Q: What does HSE06 hybrid DFT give for the magnesium zinc sulfide MgZn4S5 in P3m1, no. 156?
A: The theoretical band gap is 3.51 eV.

Task: estimate the r2SCAN meta-GGA result for intermetallic Rh2CrIn in Fm-3m, no. 225.
Answer: largest atomic moment 3.16 μB, magnetisation 0.00 T, size of the spin polarisation at Fermi level 0.00 % and lead of parallel spins over the best other order -43 meV per magnetic atom

Task: estimate the r2SCAN meta-GGA result for Be2Ge2AsP3 in C2, no. 5.
Answer: bulk modulus 87 GPa

Task: estimate the HSE06 hybrid DFT result for the manganese iron gallium oxide MnFeGaO4 in Imma, no. 74.
Answer: theoretical least direct gap 2.07 eV and theoretical band gap with spin-orbit coupling 2.06 eV

Q: What does the study of adsorption in HSE06 (starting from r2SCAN's structures) give for the (101) surface of zirconium titanium nitride Zr5TiN6 in C2/m, no. 12?
A: The adsorption energy of S by HSE06 is -3.18 eV.

Q: What does r2SCAN+rVV10 give for Ag13Ga2 in P-1?
A: The shear modulus is 27 GPa and the Young's modulus is 74 GPa.

Q: What does r2SCAN+rVV10 give for the barium strontium titanium oxide Ba3SrTi4O12 in I4mm, no. 107?
A: The net magnetic moment is 0.00 μB per atom.

Task: estimate the HSE06 hybrid DFT result for Ag2SiS3 in Cmc21, no. 36.
Answer: theoretical least direct gap 2.82 eV

Q: What does r2SCAN+rVV10 give for BeSiAs2 in Pna21?
A: The density is 4.13 g/cm³, the energy above competing phases is 13 meV/atom and the cohesive energy is 3.99 eV/atom.

Task: estimate the r2SCAN meta-GGA result for the scandium cadmium carbide Sc3CdC2 in P63/mmc, no. 194.
Answer: formation energy -0.54 eV per atom

Q: What does r2SCAN+rVV10 give for the (0001) surface of BiCuP2S6 in R-3?
A: The surface energy is 0.13 J/m².

Q: What does r2SCAN+rVV10 give for Si2Se in Cmcm, no. 63 (orbitals: Se Si)?
A: The theoretical excess of a free layer's least direct gap over its band gap is 0.00 eV, the depth of a free layer's highest filled level below the vacuum's is 4.91 eV, the step in the vacuum level across a free layer is 0.00 eV, the theoretical excess of a free layer's band gap over the crystal's is 0.25 eV and the net moment of a free layer is 0 μB per nm².